decomposition of chemisorbed or physisorbed SiCl2N(CH3)2 to surface-bound SiClN(CH3)2 and Cl on Ni/Si-terminated NiSi(111)
functional: rev-vdW-DF2
remark: not checked against measurements; the surface itself rearranges
reaction energy (each species adsorbed separately): -0.49 eV

TiO2 (anatase, 8 f.u.) with Ti partially replaced by 1 Nd and 1 Ta, most stable configuration found, fully relaxed cell, P1 symmetry, ideal anatase axes with a ≤ b
functional: DFT (LDA)
remark: not checked against measurements
lattice constant a: 3.733 Å
lattice constant b: 3.770 Å
lattice constant c: 10.323 Å
volume per formula unit: 36.30 Å³
largest deviation of a cell angle from 90°: 1.5 degrees

amorphous HfO2 surface with an initial OH density of 6.7 nm⁻², after uptake of 0.8 HF nm⁻², surface area of 1.20 nm² per cell
functional: r2SCAN+rVV10
remark: a rebuilt layer, which a real surface needn't reach; one patch of a glass that a learned potential made
mean Bader charge (added F bonded to 1 Hf): -0.77 e
mean F-Hf bond length (added F bonded to 1 Hf): 1.981 Å

*SiCl3N(CH3)2 → *SiCl2N(CH3)2 + *Cl on NiSi2(111) (Si-terminated)
functional: harmonic transition-state theory on RPBE//rev-vdW-DF2
log10 of the backward rate constant in s⁻¹ (300 °C, per site at unit coverages): -6.2
log10 of the reaction probability per collision from the gas (300 °C): -20.8

amorphous In2O3, O atom (bonded to 4 In; 3.94 Å from the defect) at an O vacancy (charge 0; the missing O was bonded to 4 In; nearest metals In at 1.6 Å, In at 1.8 Å, In at 2.4 Å, In at 2.5 Å and In at 3.7 Å)
functional: HSE06 on r2SCAN geometries
remark: such values missed their lab check; a learned potential made the glass; the sign means little, as η is near 1
quadrupole coupling C_Q of ¹⁷O: 1.62 MHz

NbBr3 adsorbed on Si-terminated NbSi2(10-12)
functional: RPBE//rev-vdW-DF2
remark: the same calculation in rev-vdW-DF2 missed its lab check; the surface itself rearranges
adsorption energy (negative if bound): -3.11 eV
formation energy (against Nb(s), HBr(g) and H2(g)): -3.86 eV

rhombohedral BaTiO3 [R3m], interstitial Ar
functional: r2SCAN with HSE06 band edges
remark: the carriers may be the host's own; a lower state may be missing; the guest may have taken a host atom's site
lowest stable charge: 0.00 e

gaseous BHI, name: hydridoiodoboron
functional: B2GP-PLYP-D3(BJ)//ωB97X-D3(BJ)
remark: not checked against measurements
vertical ionization energy: 8.19 eV
vertical electron affinity: 0.43 eV
adiabatic electron affinity: 1.02 eV
anion vertical detachment energy: 1.73 eV

Pt2Mo-type VNi2
functional: RPBE
remark: not checked against measurements
ballistic conductance per area (across the (001) plane): 0.602 ×10¹⁵ S/m²
ballistic conductance per area (across the (100) plane): 1.41 ×10¹⁵ S/m²
ballistic conductance per area (across the (010) plane): 1.14 ×10¹⁵ S/m²
ballistic conductance per area (across the (110) plane): 1.32 ×10¹⁵ S/m²
ballistic conductance per area (across the (101) plane): 1.35 ×10¹⁵ S/m²
ballistic conductance per area (across the (011) plane): 1.05 ×10¹⁵ S/m²

gaseous Se2, name: diselenium
functional: B2GP-PLYP-D3(BJ)//ωB97X-D3(BJ)
remark: not checked against measurements
vertical ionization energy: 8.76 eV
adiabatic ionization energy: 8.79 eV
vertical electron affinity: 1.66 eV
anion vertical detachment energy: 1.89 eV

reaction Al(N(CH3)2)(CH3)* → Al(CH3)* + N(CH3)2* on Mo(110)
functional: r2SCAN+rVV10//rev-vdW-DF2
remark: the same calculation in rev-vdW-DF2 missed its lab check
activation barrier from the adsorbed reactant: 0.32 eV

gas-phase reaction CuCl(SMe2) → CuCl + Me2S
functional: r2SCAN-D4//PBE0-D3(BJ)
remark: this method missed its lab check
bond dissociation enthalpy at 298 K: 197.9 kJ/mol

isolated neutral F–V diatomic system, lowest-energy state found, zero impact parameter, as a function of c.m. collision energy
functional: scalar-relativistic r2SCAN
remark: not checked against measurements; r2SCAN's free V atom has a configuration that isn't the lowest in CCSD(T)
distance of closest approach (at 1 eV): 1.299 Å
distance of closest approach (at 3 eV): 1.255 Å
distance of closest approach (at 10 eV): 1.148 Å
distance of closest approach (at 30 eV): 0.982 Å
distance of closest approach (at 100 eV): 0.753 Å

gaseous NiI2⁺, rearranged, cation of: nickel diiodide
functional: ωB97M-V//ωB97X-D3(BJ)
remark: the ion may have a lower form
ground-state spin multiplicity: 2

beta-carborundum, P_{C} center
functional: DD-RSH-CAM + a hydrogenic model with r2SCAN's band mass
remark: this method missed its lab check
transition level above valence band (+1/0): 2.40 eV
transition level below conduction band (+1/0): 0.04 eV
observed: SiC (4H, P63mc): defect level below the conduction band 93 meV (for P, 300 K, donor, cubic site); SiC (6H, P63mc): defect level below the conduction band 80 meV (for P, donor, shallowest level)

reaction AlH2(CH3CH(CH3)O)* → AlH2* + CH3CH(CH3)O* on Al-terminated γ-TiAl(110)
functional: r2SCAN+rVV10//rev-vdW-DF2
remark: this method puts whole depositions too far uphill; the slab's lower magnetic state isn't used
reaction energy (each species adsorbed separately): 0.36 eV